DFT results

The (0001) surface of Mg3BN3 in P63/m (8.9 Å film) was studied in PBEsol, where its valence band maximum below the vacuum level equals 4.89 eV.
Within r2SCAN, As at the S position (site 1 of 5) in a sheet of Mo2TiS5Se (sublattice concentration 1/15) (remark: doubtful) is found to have an electron work function of 6.08 eV.
Within BEEF-vdW, a film with its surfaces parallel to the (100) planes of GaPd2Y (~7 Å thick, outermost Ga replaced by In) is found to have an electron work function of 4.49 eV.
Within r2SCAN, S at the O position in corundum-type V2O3 in R-3c, no. 167 (sublattice concentration 1/24) (remark: doubtful: the cells may be in different spin or electronic states, so their differences needn't come from the stated change) is found to have a density of electronic states g(E) within roughly 0.4 eV on either side of the Fermi level of 0.499 states/eV per atom, a spin polarization near E_F of 62.06 %, a total spin moment per cell of 22.01 Bohr magnetons and a maximum atom-resolved spin moment of 1.619 Bohr magnetons.
Within vdW-DF2, orthorhombic MnUO4 in Imma, no. 74 is found to have a maximum atom-resolved spin moment of 4.064 Bohr magnetons.
Hg at the In position (site 1 of 3) in rhombohedral Al3GaIn3P7 in R3m, no. 160 (sublattice concentration 1/9) was studied in optB88-vdW (remark: doubtful: it includes the strain energy of another functional's geometry), where its ΔE_sub equals 0.67 eV.
Within PBEsol, Ag at the vanadium position (6-fold site) in tetragonal V3B2 in P4/mbm, no. 127 (sublattice concentration 1/18) is found to have a density of electronic states g(E) within roughly 0.4 eV on either side of the Fermi level of 0.453 states/eV per atom.
monoclinic GaAl5In2Te2Se2S4 in Cm, no. 8 was studied in PET-OMAD-S+D3(BJ) (machine-learned potential), where its V/N equals 23.8 Å^3/atom.
Within M08-HX, orthorhombic Ag3AsS4 in Pmn21, no. 31 is found to have a photon energy at which the absorption coefficient reaches 10 μm⁻¹ of 4.690 eV, a reflectivity at 589 nm of 15.03 %, a refractive index n (λ = 589 nm) of 2.266, an extinction coefficient at 589 nm of 0.000, a refractive index n (λ = 193 nm) of 2.761 and an extinction coefficient at 193 nm of 0.631.
Y substituting for Pd in δ-Pd2Al3 in P-3m1 (1 in 18) was studied in r²SCAN+SOC, where its density of electronic states g(E) within roughly 0.4 eV on either side of the Fermi level equals 0.240 states/eV per atom.
a monoclinic AlGaIn2Se6(010) slab in C2/c, no. 15 (8.2-Å-thick slab) was studied in HSE06, where its surface energy equals 0.17 J/m2.
Within PBEsol, a tetragonal AuAgCs2Cl2Br4(100) slab in I4/mmm, no. 139 (3.8-Å-thick slab) is found to have a valence band maximum below the vacuum level of 6.03 eV.
La2CoPtO6 in P21/c was studied in PBEsol, where its Debye temperature Θ_D from the average sound velocity equals 327.8 K.
orthorhombic WTiB2 in Amm2, no. 38 was studied in PET-MAD-S 1.6 (machine-learned potential), where its enthalpy of formation equals -0.84 eV/atom.
A neutral missing S atom (next to 1 Ga and 2 In) in monoclinic GaInSTe in Pm, no. 6 (32-atom simulation cell) was studied in PBEsol+D3(BJ), where its computed width of the largest electronic gap close to E_F equals 0.429 eV and its computed E_gap (HOMO-LUMO) equals 0.429 eV.
Within HSE06, a neutral missing Si atom in hexagonal Hf4C2SiGe in P-6m2, no. 187 (32-atom cell, μ_i = μ_i(pure element)) (remark: doubtful: it includes the strain energy of another functional's geometry) is found to have a defect formation enthalpy ΔH_f of 2.11 eV.
Within HSE06, a neutral missing Ge atom (next to 6 Hf and 3 Ti) in trigonal TiHfGe in P31m, no. 157 (27-atom cell, μ_i = μ_i(pure element)) (remark: doubtful: it includes the strain energy of another functional's geometry) is found to have a defect formation enthalpy ΔH_f of 4.49 eV.
Within PBEsol, trigonal InPbCsCl6 in P312, no. 149 is found to have a cell parameter a of 7.124 Å and a unit-cell parameter c of 7.405 Å.
Within HSE06, Li at the Zn position in tetragonal ZnCu2Au in P4/mmm, no. 123 (sublattice concentration 1/8) (remark: doubtful: it includes the strain energy of another functional's geometry) is found to have a ΔE_sub of -0.27 eV.
Within r2SCAN, trigonal NbS in P3m1, no. 156 is found to have a density of electronic states g(E) within roughly 0.4 eV on either side of the Fermi level of 0.571 states/eV per atom.
Within HSE06, Co at the Ti position in monoclinic TiS3 in P21/m, no. 11 (dopant: Co, 12.5%) is found to have a total spin moment per cell of 1 Bohr magnetons.
Within r2SCAN, Pd substituting for Ag (6-fold site) in MgLaAg in P-62m (1 in 9) is found to have a cell parameter a of 7.902 Å, a unit-cell parameter c of 4.332 Å, a ⟨d_NN⟩ (dopant site, 6-fold coordination) of 2.801 Å and a per-atom volume change ΔV/V_0 of -0.838 %.
Within HSE06, a tetragonal CuIr2Ta(100) slab in I4/mmm, no. 139 (5.9-Å-thick slab) is found to have an electron work function of 4.74 eV.
Within PBEsol, the (11-20) surface of Cd4ZnSeTe4 in R3m (6.7 Å film) is found to have a computed energy gap of 1.49 eV.
Within HSE06, a rhombohedral BiCa2Sb(11-20) slab in R3m, no. 160 (4.9-Å-thick slab) (remark: doubtful: it includes the strain energy of another functional's geometry) is found to have a surface energy of 0.62 J/m2.
orthorhombic Ir2WNb in Pmmm, no. 47 was studied in r2SCAN, where its density of electronic states g(E) within roughly 0.4 eV on either side of the Fermi level equals 0.672 states/eV per atom.
Within TASK, I at the Cl position (10-fold site) in rhombohedral SrBaCl4 in R-3m, no. 166 (sublattice concentration 1/16) is found to have a computed width of the largest electronic gap close to E_F of 7.024 eV and a computed E_gap (HOMO-LUMO) of 7.024 eV.
Within PET-MAD-S 1.6 (machine-learned potential), rhombohedral GaAl3Sb3As in R3m, no. 160 is found to have an enthalpy of formation of -0.31 eV/atom.
Within OFR2, an orthorhombic GaSc(100) slab in Cmcm, no. 63 (15.8-Å-thick slab) is found to have a density of electronic states g(E) within roughly 0.2 eV on either side of the Fermi level of 0.905 states/eV per atom.
Within r²SCAN+rVV10, a neutral missing Ni atom in tetragonal NiRh2Ti in P4/mmm, no. 123 (32-atom simulation cell) is found to have a density of electronic states g(E) within roughly 0.4 eV on either side of the Fermi level of 0.897 states/eV per atom.
Within PBEsol, hexagonal In3NiCa3Ge2 in P-62m, no. 189 is found to have a stiffness matrix element C33 of 98.30 GPa, a stiffness matrix element C44 of 54.41 GPa, a ν_H of 0.221, a longitudinal acoustic velocity (polycrystalline average) of 4.553 km/s, a polycrystalline transverse sound velocity of 2.724 km/s and a Debye temperature Θ_D from the average sound velocity of 321.4 K.
Within PBEsol, a neutral Sb-on-Pd antisite defect in hexagonal Pd2ZrSb in P63/mmc, no. 194 (32-atom simulation cell) is found to have a density of electronic states g(E) within roughly 0.4 eV on either side of the Fermi level of 0.449 states/eV per atom.